First-principles data

According to r2SCAN+rVV10, an antimony atom occupying a tellurium lattice site (9-fold site) in monoclinic WSnS2Te2 (Cm) (1 of 12 replaced) has a mean distance from the doped site to its 9 nearest neighbours of 3.262 Å and a change in volume per atom of 3.943 %.